First-principles data

bixbyite yttrium oxide, Si-F pair (Si_Y–F_O), C1-symmetric defect with net charge -2 | DFT-r2SCAN (remark: the structure may be metastable in r2SCAN) | mean distance from Si to 2 O neighbours (for the defect's Si): 1.774 Å | mean distance from F to 2 Y neighbours (for the defect's F): 2.202 Å | net spin moment: 0 μB
(10-14)-oriented MnCl2 surface, reaction Mn* + N2H4(g) → Mn(N2H4)* at a top Mn atom (originally bonded to 5 Cl), surface area of 1.58 nm² per cell | r2SCAN+rVV10 (remark: not checked against measurements) | reaction energy of the ligand's uptake: -1.15 eV
amorphous Ga2O3, O atom (bonded to 3 Ga; 2.82 Å from the defect) at an O vacancy holding one H (charge +1; as H on metal; the missing O was bonded to 3 Ga; nearest metals Ga at 1.7 Å, Ga at 2.1 Å, Ga at 2.3 Å, Ga at 3.3 Å and Ga at 3.3 Å) | DFT-r2SCAN (remark: such values missed their lab check; a learned potential made the glass) | quadrupole coupling C_Q of ¹⁷O: 6.12 MHz | field-gradient asymmetry η: 0.46
YAl3N4 (space group Cm, monoclinic), Mn-for-Al substitution (Mn_Al), ordered alloy, Wyckoff position 2a, coordinated by 4 N at an average distance of 1.95 Å | DFT-r2SCAN | distance from the Mn atom to its nearest neighbour, N (charge +3): 1.74 Å | displacement of the Mn atom from the lattice site (charge +3): 0.18 Å | distance from the Mn atom to its nearest neighbour, N (charge +1): 1.79 Å | displacement of the Mn atom from the lattice site (charge +1): 0.07 Å | distance from the Mn atom to its nearest neighbour, N (charge 0): 1.86 Å | displacement of the Mn atom from the lattice site (charge 0): 0.09 Å
monoclinic zirconia (space group P2_1/c, monoclinic), F-Nb pair (F_i–Nb_Zr), charge -2, spin 1, about C1 symmetry, nucleus: Zr with 7 O at 2.08 to 2.25 Å, 3.51 Å from the atom with the most spin | DFT-HSE06 (remark: hardly checked against measurements for such a metal; the isotropic part is numerically unsure by about 3 MHz; the isotropic part lacks core polarization) | isotropic ⁹¹Zr hyperfine coupling a: -3.49 MHz
(Zn, W)-codoped w-GaN with Zn on 6.25% and W on 2.08% of cation sites, zero stress, single Ga44Zn3WN48 SQS, homogeneous polarization switching via the nonpolar h-BN-like phase | r2SCAN+rVV10 | volume per cation site (at the transition state): 22.35 Å³ | c/a ratio (at the transition state): 1.426 | computed band gap (at the transition state): 1.70 eV
a-Zr2Al2O7, one Ar atom, at one cell's bottleneck, in a ring of 1 Al, 4 Zr and 5 O atoms, centred 1.73 Å from the nearest atom of the undisturbed glass, closest contact Ar to O 2.38 Å | r2SCAN on r2SCAN+rVV10 geometries (remark: not checked against measurements; a learned potential made the glass; bonds of the glass change; a lower path may be missing) | barrier to permeation (highest point of the easiest path through the glass, relative to the free gas): 5.54 eV | barrier to diffusion (highest point of the easiest path through the glass, relative to the lowest site): 3.92 eV
interstitial O near the interface of HfO2/SiO2 on Si(001), 0.6 Å into the Si from interface 1, the upper (001) face of Si against SiO2, bonded to 2 Si at charge 0, bonded to 2 Si at charge -2 | DFT-HSE06 (remark: one site in one model; its rebonding leaves an atom further out short of a bond; its depth differs with its charge) | length of the O atom's shortest bond, to Si (charge state -2): 1.647 Å | intrinsic atomic orbital (IAO) charge of the O atom (charge state -2): -0.95 e
polar-oriented GaN with Si3N4 overlayers, N atom (bonded to 3 Si at 1.66 to 1.73 Å; 2.3 Å from the defect's centre; 3.9 Å into the amorphous Si3N4 from the interface at the N face (000-1) of GaN) at an N vacancy (charge -1; 4.0 Å into the amorphous Si3N4 from the interface at the N face (000-1) of GaN) in a stack | DFT-HSE06 (remark: one small model of the interface; a bond of the stack has broken) | intrinsic-atomic-orbital (IAO) charge of N (ground state): -1.14 e
the reaction Al(EtCp)Cl* → Al(EtCp)* + Cl* on Al-terminated NiAl(100) | RPBE//rev-vdW-DF2 (remark: an adsorbate's ring lies on the surface, and has nearly left its metal) | activation barrier from the adsorbed reactant: 0.40 eV
tetragonal MoSi2(110) surface (Mo/Si-terminated) containing one Ni-on-Si point defect at a depth of 4.5 Å | r2SCAN+rVV10 on rescaled rev-vdW-DF2 geometries (remark: the same calculation in rev-vdW-DF2 missed its lab check on pure metals) | substitution energy (Ni taken from ferromagnetic solid Ni, Si returned to solid Si): 1.97 eV
H interstitial in amorphous Ga-Zn-O (Ga:Zn = 1:5), sample #7, 150 atoms | HISS + transition-state theory with r2SCAN prefactors (remark: a learned potential made the glass; the activation energy is too high, to judge by measurements) | log10 of the defect's diffusivity in cm²/s (at 200 °C, Fermi level at the conduction band minimum, with trapping at charge -1): -17.0
silicon carbodiimide nitride (space group Aea2, orthorhombic), Be-for-C substitution (Be_C) | DFT-HSE06 | zero phonon line (hole capture at charge -2): 2.94 eV | relaxation energy (hole capture at charge -2): 0.90 eV | mean phonon energy (hole capture at charge -2): 80 meV | classical barrier to nonradiative capture (hole capture at charge -2): 1.17 eV | emission peak if radiative (hole capture at charge -2): 2.05 eV | emission width at 300 K (hole capture at charge -2): 0.66 eV
wurtzite Zn0.67Mg0.33O containing 16.7 at.% calcium relative to total cations, cell relaxed to zero stress, single Zn24Mg16Ca8O48 SQS, lowest-energy polarization inversion path found with no imposed uniformity, 48 f.u. | DFT-r2SCAN (remark: not checked against measurements; its saddle is one of uniform reversal) | switching barrier: 26.9 meV per formula unit
aqueous conversion of [Ni(C3H4N2)2(OH)(H2O)3]⁺ (octahedral, triplet, ligand bound by 2 ring N, protonated at ring N ×2) to [Ni(C3H3N2)(C3H4N2)(H2O)4]⁺ (octahedral, triplet, ligand bound by 2 ring N, protonated at ring N), balanced by liquid water; ligand, in any protonation state: imidazole | ωB97M-V/SMD//B3LYP-D4 with no outer waters (remark: not checked against measurements) | standard Gibbs energy change at 25 °C: 0.7 kJ/mol
pristine (111) facet of Ir, ordered monolayer of the sulfonic acid C18H38O3S (R-SO3H → RSO3* + ½ H2, R = octadecyl), coverage 4.49 molecules nm⁻², 2 per surface cell | BEEF-vdW on rev-vdW-DF2 geometries (remark: not checked against measurements) | work function of the uncoated surface: 5.72 eV
a-GaZnO (Ga:Zn = 1:1), O atom (bonded to 2 Ga and 2 Zn at 1.86 to 2.14 Å), quenched structure 4, no defects | r2SCAN with semicore states (remark: such values missed their lab check; a learned potential made the glass) | quadrupole coupling C_Q of ¹⁷O: -2.25 MHz
bare MgO(100) surface, reaction Mg* + TaF5(g) → [1 Ta in Mg's place, with 3 F adsorbed]* + MgF2(g) at a top Mg atom (originally bonded to 5 O), surface area of 1.41 nm² per cell | HSE06-D3(BJ)//r2SCAN+rVV10 (remark: not checked against measurements) | reaction energy of the conversion: 0.10 eV
O vacancy with added NH near the interface of amorphous SiO2 on amorphous InGaZnO4, in the amorphous InGaZnO4, 6.4 Å away from interface 1 | DFT-r2SCAN (remark: one site in one model; a metastable level in HSE06; the glass itself may hold the carrier; the passivant doesn't stay bonded at the defect; includes a wider rearrangement of the stack; an unsure charge correction; the same calculation in HSE06 missed its lab check) | transition level above valence band of amorphous InGaZnO4 (+5/+4): 0.58 eV | transition level above valence band of amorphous InGaZnO4 (+4/+3): 0.13 eV
monoclinic hafnium oxide (space group P2_1/c, monoclinic), Nb-N pair (Nb_Hf–N_O), charge 0, on the O site with 4 Hf at 2.14 to 2.25 Å, atom: Nb with 1 N at 1.94 Å and 6 O at 1.98 to 2.24 Å, part of the defect | DFT-r2SCAN | Bader charge of Nb (ground state): 2.72 e
Zn_2 cluster on the clean RuAl(110) surface, lowest-energy 3D or upright configuration | DFT-PBEsol | shortest Zn-Zn distance within the cluster: 2.49 Å | shortest distance to a surface Ru atom: 2.48 Å | net Bader charge on the cluster: 0.18 e | net Hirshfeld spin moment on the cluster: 0.0 μB | adhesion energy against the free cluster frozen in this shape (positive if bound): 2.49 eV
a-InGaZnO (In:Ga:Zn = 4:2:3), 12 non-hydroxyl O atoms (those within 4 Å of the defect) at interstitial H (charge +1; as a hydroxyl; nearest metals In at 2.6 Å, In at 2.7 Å, In at 2.8 Å, In at 2.9 Å and Ga at 3.1 Å) | DFT-r2SCAN (remark: not checked against measurements; a learned potential made the glass; without the cell's charged background, about 0.2 eV higher per unit of positive charge) | mean initial-state O 1s binding-energy shift (relative to the same atoms without the defect): 0.12 eV
the aqueous cleavage of the Si-N bond of Si(CH3)2(NH2)-NHSiH3 (a cluster model of SiCN) by water, 3 further explicit waters, in pure water, associative path | LC-ωPBE-D3(BJ)/SMD//B3LYP-D4 (remark: this method missed its lab check; no saddle was found, so a constrained structure stands in for it) | Gibbs energy of the first transition state relative to the separated reactants (Si-O forms, 25 °C): 81.7 kJ/mol
β-Si3N4(0001) with 6.0 OH and 6.0 NH per nm², surface O atom (bonded to Si, and to Ta of the adsorbate; accepting an H bond from N; level with the adsorbate-free surface's top heavy atom) beside intact adsorbed TaCl5, coverage 0.67 per nm² | r2SCAN ΔSCF on r2SCAN+rVV10 geometries (remark: its lab check passed, but had no case like this; the surface is metastable, as it has a lower form; a bond of the surface opens) | core-level O 1s binding energy (from the vacuum level of the adsorbate-free surface, calibrated to one measured line): 536.63 eV
4H-silicon carbide, Sc-P pair (Sc_Si–P_C), 4H structure, defect charge +1, electron spin 1/2, C and Si lattice sites both quasicubic, nearly Cs-symmetric | r2SCAN on HSE06 geometries | net spin on all the C atoms: 0.86 electrons | net spin on all the P atoms: 0.01 electrons | net spin on all the Sc atoms: 0.09 electrons | net spin on all the Si atoms: 0.04 electrons
low-density a-InGaZnO4 model with ρ = 4.75 g·cm⁻³, Zn atom (bonded to 4 O; 3.77 Å from the defect) at an O vacancy holding one H (charge -1; as H on metal; the missing O was bonded to 3 In; nearest metals In at 1.7 Å, In at 1.7 Å, In at 2.2 Å, Zn at 3.1 Å and Zn at 3.3 Å) | DFT-r2SCAN (remark: such values missed their lab check; a learned potential made the glass; it may ionize in a larger cell; metals trap two of the electrons, and in HSE06 such forms are almost never as stable as charge +1) | quadrupole coupling C_Q of ⁶⁷Zn: 31.8 MHz | field-gradient asymmetry η: 0.46
clean (110) surface of InSb, reaction Sb(CH3)3(g) → Sb(CH3)2* + CH3* (dissociative adsorption; Sb(CH3)2 goes to the Sb atom and CH3 to the In atom) at two bonded surface atoms (bare In and bare Sb), A = 1.80 nm² per surface cell | RPBE//r2SCAN+rVV10 (remark: r2SCAN+rVV10 missed its lab check on barriers) | activation barrier (from the adsorbed state): 1.85 eV | transition-state energy (relative to the separated reactants): 1.73 eV | reverse barrier: 1.56 eV
reaction Al(C2H5)2(Cp)* → Al(C2H5)(Cp)* + C2H5* on Al-terminated Ni2Al3(10-11) | harmonic transition-state theory on rev-vdW-DF2 (remark: this method missed its lab check on barriers; an adsorbate's ring lies on the surface, and has nearly left its metal; no saddle was found on the path) | log10 of the forward rate constant in s⁻¹ (200 °C): 9.7 | log10 of the forward rate constant in s⁻¹ (300 °C): 10.1 | log10 of the forward rate constant in s⁻¹ (400 °C): 10.5 | log10 of the backward rate constant in s⁻¹ (300 °C, per site at unit coverages): 6.1
gaseous Ti(C4H12AsClN2)(NMe2)Cl3 (C4H12AsClN2 has SMILES CN(C)[As](Cl)N(C)C), from the crystal with space group P21/c, 4 formula units per primitive cell | rev-vdW-DF2 | lowest harmonic wavenumber: 51 cm-1
molybdenum mononitride (space group Pnma, orthorhombic), interstitial Be (Be_i) diffusion, axes b < c < a | DFT-r2SCAN | Bader charge of Be (in the lowest state): 1.61 e | magnetic moment of Be (in the lowest state): 0 μB | relaxation volume (in the lowest state): 6.6 Å³ | shortest Be-N distance (in the lowest state): 1.65 Å
amorphous SiO2 with fluorine, reconstructed, one impact of a neutral 25 eV H atom, normal incidence, impact line 0.56 Å from a F atom 1.4 Å below the top and 0.92 Å from a Si atom 2.3 Å below the top, slab at 0 K, at peak force on the projectile | r2SCAN+rVV10 on r2SCAN geometries (remark: not checked against measurements; one trajectory, not a mean; a learned potential made the glass) | potential energy (relative to the slab at rest and the projectile far away): 20.16 eV
Mg at the Σ3(111)[1-10] coherent twin boundary in fcc Al, replacing Al, 7.24 solute atoms per nm² | LAK + Landauer transport (remark: the same calculation in r2SCAN missed its lab check on pure metals' clean boundaries; the solute hardly binds there; the solute's site lies off the boundary plane; may not be converged) | specific resistance added to the clean boundary's: 0.071 fΩ m² | specific resistance: 0.206 fΩ m² | mean electron reflection probability: 22.0 % | Landauer conductance per area: 1.069 ×10¹⁵ S/m²